Computed values

crystal	symmetry	system	functional	magnetic moment [μB/atom]
D022 Pt3V (100)	I4/mmm, No. 139	7.7 Å film	vdW-DF-cx	0.18